{"formula": "Fe6CoAl", "sg": "P4/mmm", "xc": "r2SCAN", "quadrupole coupling size (Al) [MHz]": 0.177, "highest NQR line (Al) [MHz]": 0.053}
{"formula": "ZrMo", "sg": "Imma", "xc": "r2SCAN", "quadrupole coupling size (Mo) [MHz]": 1.63, "highest NQR line (Mo) [MHz]": 0.473}